DFT results

Within DFT-r2SCAN, rutile SnO2(0 0 1) (film 8.1 angstroms in thickness) is found to have an ionization potential of 6.79 eV. In the lab, SnO2 (P42/mnm) shows an ionisation energy of 8.6 eV.
A sheet of CuCl in P42/ncm (2 layers) was studied in PBE+D3(BJ), where its ionization potential equals 5.77 eV.
A two-dimensional (2D) nanosheet of MoW2S6 in #8 (1 layer thick) was studied in DFT (LDA), where its ionization potential equals 6.04 eV.
PbBa2As2(1 0 0) in #36 (film 6.7 angstroms in thickness) was studied in DFT-PBEsol, where its ionization potential equals 3.43 eV.
Within DFT-PBEsol, SnGeSi(11-20) in #156 (H-terminated 8.3 Å slab) is found to have an ionization potential of 4.50 eV.
Within DFT (LDA), trirutile-type TiLi2F6(0 0 1) (film 13.4 angstroms in thickness) is found to have an ionization potential of 8.27 eV.
ordered Mg0.25Zn0.75O(0 1 0) in #38 (film 11.9 angstroms in thickness) was studied in DFT-PBE, where its ionization potential equals 5.90 eV.
Within PBE+D3(BJ), a two-dimensional (2D) nanosheet of BiSb3Te6 in #8 (2-layer-thick film) is found to have an ionization potential of 4.36 eV.
A (001) thin film of SiO2 (slab thickness of about 7 Å) was studied in r2SCAN+rVV10, where its ionization potential equals 8.42 eV.
Within PBE+D3, a two-dimensional (2D) nanosheet of ordered GaTe0.5Se0.5 in #186 (4-layer-thick film) (remark: doubtful) is found to have an ionization potential of 4.23 eV.
Within rVV10, a sheet of Mo2SSe3 in C2/m (2 layers) is found to have an ionization potential of 4.96 eV.
A two-dimensional (2D) nanosheet of rhombohedral CrBr3 (2-layer-thick film) was studied in DFT (LDA), where its ionization potential equals 6.26 eV.
Within DFT-PBEsol, a (0 0 1)-oriented surface of argutite (GeO2) (film 7.3 angstroms in thickness) is found to have an ionization potential of 6.90 eV.
Within DFT-PBEsol, Ga2CuAgO4(11-20) in #187 (film 4.5 angstroms in thickness) is found to have an ionization potential of 4.75 eV.
A sheet of Bi2Sb4Se9 was studied in DFT-HSE06, where its ionization potential equals 5.92 eV.
Within DFT-PBE, a two-dimensional (2D) nanosheet of BiSc3Sb4Se4Te8 (remark: doubtful) is found to have an ionization potential of 5.35 eV.
CuPt-ordered Ga0.5Al0.5As(11-20) (film 4.0 angstroms in thickness) was studied in HSE06@PBE, where its ionization potential equals 5.82 eV.
The (001) surface of galena (PbS) in Fm-3m (14.7 Å film) was studied in DFT-PBE, where its ionization potential equals 4.39 eV. Measurements on PbS (Fm-3m) find an ionisation energy of 5 eV (photoemission threshold).
Within DFT-PBE, a (010) thin film of InScYN3 (thickness ≈ 7 Å, indices referred to the ordered cell, Lu substituted for the outermost Y) is found to have an ionization potential of 4.04 eV.
Within DFT-PBE, a (110) thin film of CaTe (slab thickness of about 9 Å) is found to have an ionization potential of 4.41 eV.
Within PW91, H4NF-I(10-10) (film 7.5 angstroms in thickness) is found to have an ionization potential of 6.78 eV.
GaIn2AsSb2(11-20) in #156 (film 4.4 angstroms in thickness) was studied in DFT-PBE, where its ionization potential equals 4.91 eV.
Within DFT-PBEsol, InBNP(11-20) in #160 (film 6.8 angstroms in thickness) is found to have an ionization potential of 4.86 eV.
A sheet of HfSn4S10 in C2/m (2 layers) was studied in optB88-vdW (remark: doubtful: the k-mesh, or the interpolation on it, may be too coarse), where its ionization potential equals 6.79 eV.